Calculated properties

Task: estimate the PBEsol ΔSCF on r2SCAN+rVV10 geometries result for a Br atom (bonded to H, and to Al of the surface; donating an H bond to F) of intact adsorbed HBr on AlN(0001), with three F for every four top Al atoms (coverage 1.00 per nm²) (remark: not checked against measurements; the slab has an unscreened polarization field; at best metastable, as a reacted form is lower; a bond of the surface opens).
Answer: Br 3d5/2 binding energy shift relative to Br bonded to H in gas-phase HBr -0.58 eV

Q: What does RPBE ΔSCF on r2SCAN+rVV10 geometries give for a Br atom (bonded to Si, and to Ru of the surface; one of 3 alike) of intact adsorbed SiBr4 on Ru(0001) (clean surface) (adsorption density 0.99 nm⁻²) (remark: not checked against measurements; at best metastable, as a reacted form is lower)?
A: The ΔBE(Br 3d5/2) vs. Br bonded to Si in SiBr4(g) (adsorbate-free surface work function Φ added) is -1.44 eV.

Q: What does HSE06 ΔSCF on r2SCAN+rVV10 geometries give for a Br atom (bonded to Br; accepting an H bond from O) of intact adsorbed Br2 on (-111)-oriented monoclinic HfO2 after surface hydroxylation (2.3 × 10¹⁴ terminal and 2.3 × 10¹⁴ bridging OH groups/cm²) (adsorption density 0.76 nm⁻²) (remark: not checked against measurements)?
A: The Br 3d5/2 binding energy minus that of Br bonded to Br in gaseous Br2 is -2.82 eV.